First-principles data

[r²SCAN+rVV10] SrYCuTe3 (space group Cmcm), (010) surface: γ_surf = 0.55 J/m^2
[DFT (LDA)] Mo₅Cr₁₁ (space group Pm), (001) surface plane, non-spin-polarized: γ_surf = 3.67 J/m^2
[r²SCAN+rVV10] BaSrCaWO₆ (space group Cm), (111) surface plane: γ_surf = 1.35 J/m^2
[DFT (r2SCAN)] MgPt₃Ga₃ (space group R3̄), (21̄1̄3) surface plane: γ_surf = 1.17 J/m^2
[DFT (r2SCAN)] Zr₆Co₂₃ (space group Fm3̄m), (311) surface plane: γ_surf = 2.57 J/m^2
[DFT (r2SCAN)] KAuSn (space group Pnma), (112) surface plane: γ_surf = 0.37 J/m^2
[DFT (r2SCAN)] Sr2GdBiO6 (space group P21/c), (111) surface: γ_surf = 1.14 J/m^2
[DFT (r2SCAN)] Fe₇Ga (space group I4/mmm), (114) surface plane: γ_surf = 2.30 J/m^2
[DFT (r2SCAN)] BaLu2O4 (space group Cmcm), (130) surface: γ_surf = 0.80 J/m^2
[DFT (r2SCAN)] Rb₂PdO₂ (space group Immm), (001) surface plane: γ_surf = 0.42 J/m^2
[DFT (r2SCAN)] La₅Pt₂O₁₂ (space group C2/m), (112̄) surface plane: γ_surf = 0.86 J/m^2
[DFT (r2SCAN)] Ba₂HfSnO₆ (space group Fm3̄m), (110) surface plane: γ_surf = 1.46 J/m^2
[DFT (r2SCAN)] CrPt₅ (space group Cmmm), (131) surface plane: γ_surf = 1.78 J/m^2
[r²SCAN+rVV10] SrWN₃ (space group P2₁/c), (121) surface plane: γ_surf = 1.20 J/m^2
[DFT (r2SCAN)] Nd₃Pd₆Sb₅ (space group Pmmn), (011) surface plane: γ_surf = 0.84 J/m^2
[r²SCAN+rVV10] stannite CuZn₂InS₄ (space group I4̄2m), (101) surface plane: γ_surf = 0.75 J/m^2
[DFT (r2SCAN)] TmNi₆Si₄ (space group P6̄m2), (101̄1) surface plane, non-spin-polarized: γ_surf = 1.91 J/m^2
[DFT (r2SCAN)] CaIn₂ (space group P6₃/mmc), (101̄3) surface plane: γ_surf = 0.84 J/m^2
[r²SCAN+rVV10] MgCdSn₂As₄ (space group I4̄), (114) surface plane: γ_surf = 0.83 J/m^2
[DFT (r2SCAN)] NaLaTa₂O₇ (space group I4̄m2), (001) surface plane (remark: may be polar): γ_surf = 1.53 J/m^2
[r²SCAN+rVV10] CuMg₂AlSe₄ (space group I4̄2m), (103) surface plane: γ_surf = 0.68 J/m^2
[DFT (r2SCAN)] Er₃Pt (space group Pnma), (110) surface plane: γ_surf = 1.24 J/m^2
[DFT (r2SCAN)] In₃Te₂ (space group R3̄m), (0001) surface plane: γ_surf = 0.07 J/m^2
[DFT (r2SCAN)] DyV₂Fe₁₀ (space group Immm), (013) surface plane: γ_surf = 2.33 J/m^2